First-principles data

The (100) face of TiPdSi₂ in P2₁/m (film thickness 9.7 Å) was studied in PBE, where its WF equals 4.51 eV. The (112̄0) face of TaNbC₂ in R3̄m (film thickness 7.9 Å) was studied in r2SCAN, where its WF equals 3.82 eV. Within rev-vdW-DF2, the (101) face of cupric oxide in P4₂/mmc (film thickness 5.0 Å) is found to have a WF of 5.87 eV. Measurements on CuO (C2/c) find a work function of 5.34 eV (photoemission). Within PBEsol, the (101̄0) face of Mg₅Ge in R32 (film thickness 6.3 Å) is found to have a WF of 3.76 eV. Within LDA, the (100) surface of WMoN2 in Pnnm (9.8 Å film) is found to have a WF of 4.81 eV. Within optB88-vdW, the (101̄0) face of indium in P6₃/mmc (film thickness 11.4 Å) is found to have a WF of 4.07 eV. Measurements on In (I4/mmm) find a work function of 4.1 eV (approximate). Within PBEsol, the (11-20) surface of ZrCrCN in P3m1 (4.5 Å film) is found to have a WF of 3.44 eV. The (001) face of platinum digermanide in Pnnm (film thickness 5.8 Å) was studied in PBEsol, where its WF equals 4.68 eV. The (110) surface of CuNi in P4/mmm (7.0 Å film) was studied in PBE, where its WF equals 4.76 eV. Within r2SCAN, the (100) face of LaIrGe₃ in I4mm (film thickness 8.8 Å) is found to have a WF of 4.18 eV. The (10-10) surface of breithauptite (NiSb) in P63/mmc (3.4 Å film) was studied in r2SCAN, where its WF equals 5.05 eV. Within LDA, a sheet of TiSn₂S₄Se₂ in Cm (N = 2 layers) (remark: doubtful) is found to have a WF of 6.07 eV.